Calculated properties

We ran r²SCAN+rVV10 on Sn0.47Ga0.45Zn0.08O1.695 glass (remark: a learned potential made the glass; this method failed its lab check; its conductivities tend to be low) and found that its κAF(100 K) is 0.450 W/mK, its κAF(150 K) is 0.609 W/mK, its κAF(200 K) is 0.719 W/mK, its κAF(250 K) is 0.796 W/mK, its κAF(400 K) is 0.919 W/mK and its κAF(500 K) is 0.956 W/mK.
When Sn0.5Ge0.3W0.2O2.2 glass is calculated with r²SCAN+rVV10 (remark: a learned potential made the glass; this method failed its lab check; its conductivities tend to be low), the κAF(100 K) is 0.325 W/mK, the κAF(150 K) is 0.414 W/mK, the κAF(200 K) is 0.473 W/mK, the κAF(250 K) is 0.515 W/mK, the κAF(400 K) is 0.587 W/mK and the κAF(500 K) is 0.611 W/mK.
When amorphous Si63La37 oxide is calculated with r²SCAN+rVV10 (remark: a learned potential made the glass; this method failed its lab check; its conductivities tend to be low), the κAF(600 K) is 0.727 W/mK.
We ran r²SCAN+rVV10 on Si0.83P0.17O2.085 glass (remark: a learned potential made the glass; this method failed its lab check; its conductivities tend to be low) and found that its κAF(600 K) is 1.05 W/mK.
When Al0.85Y0.15O1.5 glass is calculated with r²SCAN+rVV10 (remark: a learned potential made the glass; this method failed its lab check; its conductivities tend to be low), the κAF(600 K) is 1.58 W/mK.
When Ge0.25As0.14Sb0.17Se0.44 glass is calculated with r²SCAN+rVV10 (remark: a learned potential made the glass; this method failed its lab check; its conductivities tend to be low), the κAF(100 K) is 0.154 W/mK, the κAF(150 K) is 0.163 W/mK, the κAF(200 K) is 0.167 W/mK, the κAF(250 K) is 0.169 W/mK, the κAF(400 K) is 0.171 W/mK and the κAF(500 K) is 0.172 W/mK.
When Si0.75Y0.25O1.875 glass is calculated with r²SCAN+rVV10 (remark: a learned potential made the glass; this method failed its lab check; its conductivities tend to be low), the κAF(100 K) is 0.413 W/mK, the κAF(150 K) is 0.556 W/mK, the κAF(200 K) is 0.654 W/mK, the κAF(250 K) is 0.724 W/mK, the κAF(400 K) is 0.851 W/mK and the κAF(500 K) is 0.897 W/mK.
When In0.81Mg0.19O1.405 glass is calculated with r²SCAN+rVV10 (remark: a learned potential made the glass; this method failed its lab check; its conductivities tend to be low), the κAF(600 K) is 0.908 W/mK.
We ran r²SCAN+rVV10 on amorphous Sn68In32 oxide (remark: a learned potential made the glass; this method failed its lab check; its conductivities tend to be low) and found that its κAF(100 K) is 0.436 W/mK, its κAF(150 K) is 0.581 W/mK, its κAF(200 K) is 0.682 W/mK, its κAF(250 K) is 0.754 W/mK, its κAF(400 K) is 0.865 W/mK and its κAF(500 K) is 0.898 W/mK.
When amorphous Si95H5 at 2.312 g/cm³ is calculated with r²SCAN+rVV10 (remark: a learned potential made the glass; this method failed its lab check; its conductivities tend to be low), the κAF(600 K) is 0.809 W/mK.
When Zn0.56In0.24Si0.2O1.32 glass is calculated with r²SCAN+rVV10 (remark: a learned potential made the glass; this method failed its lab check; its conductivities tend to be low), the κAF(100 K) is 0.418 W/mK, the κAF(150 K) is 0.530 W/mK, the κAF(200 K) is 0.602 W/mK, the κAF(250 K) is 0.651 W/mK, the κAF(400 K) is 0.727 W/mK and the κAF(500 K) is 0.751 W/mK.
When Ge0.05Sb0.27Se0.68 glass is calculated with r²SCAN+rVV10 (remark: a learned potential made the glass; this method failed its lab check; its conductivities tend to be low), the κAF(600 K) is 0.156 W/mK.
When La0.41Zr0.3Ta0.29O1.94 glass is calculated with r²SCAN+rVV10 (remark: a learned potential made the glass; this method failed its lab check; its conductivities tend to be low), the κAF(100 K) is 0.398 W/mK, the κAF(150 K) is 0.539 W/mK, the κAF(200 K) is 0.641 W/mK, the κAF(250 K) is 0.713 W/mK, the κAF(400 K) is 0.824 W/mK and the κAF(500 K) is 0.858 W/mK.
When SiO2–Na2O–CaO–MgO–Al2O3 glass (55 mol% SiO2, 25 mol% Na2O, 11 mol% CaO, 8 mol% MgO, 1 mol% Al2O3) is calculated with r²SCAN+rVV10 (remark: a learned potential made the glass; the cells have voids; this method failed its lab check; its conductivities tend to be low), the κAF(100 K) is 0.449 W/mK, the κAF(150 K) is 0.590 W/mK, the κAF(200 K) is 0.677 W/mK, the κAF(250 K) is 0.735 W/mK, the κAF(400 K) is 0.832 W/mK and the κAF(500 K) is 0.866 W/mK.
We ran r²SCAN+rVV10 on Si0.64Al0.25P0.11O1.93 glass (remark: a learned potential made the glass; this method failed its lab check; its conductivities tend to be low) and found that its κAF(100 K) is 0.454 W/mK, its κAF(150 K) is 0.630 W/mK, its κAF(200 K) is 0.752 W/mK, its κAF(250 K) is 0.841 W/mK, its κAF(400 K) is 1.00 W/mK and its κAF(500 K) is 1.06 W/mK.
When AlZrSiOxNy glass (Al:Zr:Si = 70:24:6, O:N = 50:50) is calculated with r²SCAN+rVV10 (remark: a learned potential made the glass; this method failed its lab check; its conductivities tend to be low), the κAF(100 K) is 0.464 W/mK, the κAF(150 K) is 0.722 W/mK, the κAF(200 K) is 0.921 W/mK, the κAF(250 K) is 1.07 W/mK, the κAF(400 K) is 1.32 W/mK and the κAF(500 K) is 1.40 W/mK.
When Zr0.5Ti0.33W0.17O2.17 glass is calculated with r²SCAN+rVV10 (remark: a learned potential made the glass; this method failed its lab check; its conductivities tend to be low), the κAF(600 K) is 1.12 W/mK.
When La0.73Y0.18Al0.09O1.5 glass is calculated with r²SCAN+rVV10 (remark: a learned potential made the glass; this method failed its lab check; its conductivities tend to be low), the κAF(600 K) is 0.814 W/mK.
When In0.65W0.18Ge0.11Si0.06O1.855 glass is calculated with r²SCAN+rVV10 (remark: a learned potential made the glass; this method failed its lab check; its conductivities tend to be low), the κAF(600 K) is 0.698 W/mK.
We ran r²SCAN+rVV10 on amorphous Ge29Te71 (remark: a learned potential made the glass; this method failed its lab check; its conductivities tend to be low) and found that its κAF(100 K) is 0.124 W/mK, its κAF(150 K) is 0.128 W/mK, its κAF(200 K) is 0.130 W/mK, its κAF(250 K) is 0.130 W/mK, its κAF(400 K) is 0.131 W/mK and its κAF(500 K) is 0.131 W/mK.
When Pb0.5Bi0.3Ba0.2O1.15 glass is calculated with r²SCAN+rVV10 (remark: a learned potential made the glass; this method failed its lab check; its conductivities tend to be low), the κAF(100 K) is 0.205 W/mK, the κAF(150 K) is 0.253 W/mK, the κAF(200 K) is 0.288 W/mK, the κAF(250 K) is 0.311 W/mK, the κAF(400 K) is 0.346 W/mK and the κAF(500 K) is 0.356 W/mK.
We ran r²SCAN+rVV10 on Ge0.27As0.23Se0.44S0.06 glass (remark: a learned potential made the glass; this method failed its lab check; its conductivities tend to be low) and found that its κAF(600 K) is 0.159 W/mK.
We ran r²SCAN+rVV10 on amorphous La59Al22Ti11Nb8 oxide (remark: a learned potential made the glass; this method failed its lab check; its conductivities tend to be low) and found that its κAF(600 K) is 0.864 W/mK.
We ran r²SCAN+rVV10 on amorphous B56Si22H14O8 at 1.694 g/cm³ (remark: a learned potential made the glass; this method failed its lab check; its conductivities tend to be low) and found that its κAF(600 K) is 0.578 W/mK.
When SiAlOxNy glass (Si:Al = 58:42, O:N = 53:47) is calculated with r²SCAN+rVV10 (remark: a learned potential made the glass; this method failed its lab check; its conductivities tend to be low), the κAF(100 K) is 0.507 W/mK, the κAF(150 K) is 0.804 W/mK, the κAF(200 K) is 1.03 W/mK, the κAF(250 K) is 1.20 W/mK, the κAF(400 K) is 1.49 W/mK and the κAF(500 K) is 1.58 W/mK.
When Ta0.72Zr0.28O2.36 glass is calculated with r²SCAN+rVV10 (remark: a learned potential made the glass; this method failed its lab check; its conductivities tend to be low), the κAF(600 K) is 0.891 W/mK.
We ran r²SCAN+rVV10 on Al0.52B0.25Si0.23O1.615 glass (remark: a learned potential made the glass; this method failed its lab check; its conductivities tend to be low) and found that its κAF(600 K) is 1.14 W/mK.
When Hf0.57Al0.31Si0.06Ti0.06O1.845 glass is calculated with r²SCAN+rVV10 (remark: a learned potential made the glass; this method failed its lab check; its conductivities tend to be low), the κAF(600 K) is 1.04 W/mK.
We ran r²SCAN+rVV10 on Al0.43Ge0.42Si0.1Ga0.05O1.76 glass (remark: a learned potential made the glass; this method failed its lab check; its conductivities tend to be low) and found that its κAF(600 K) is 0.954 W/mK.
When Ge0.42Si0.14Te0.27Se0.17 glass is calculated with r²SCAN+rVV10 (remark: a learned potential made the glass; this method failed its lab check; its conductivities tend to be low), the κAF(600 K) is 0.170 W/mK.
When amorphous Si83La10Al7 oxynitride with 62% N is calculated with r²SCAN+rVV10 (remark: a learned potential made the glass; this method failed its lab check; its conductivities tend to be low), the κAF(100 K) is 0.393 W/mK, the κAF(150 K) is 0.626 W/mK, the κAF(200 K) is 0.804 W/mK, the κAF(250 K) is 0.938 W/mK, the κAF(400 K) is 1.18 W/mK and the κAF(500 K) is 1.26 W/mK.
We ran r²SCAN+rVV10 on Sb0.09Te0.54Se0.37 glass (remark: a learned potential made the glass; this method failed its lab check; its conductivities tend to be low) and found that its κAF(600 K) is 0.145 W/mK.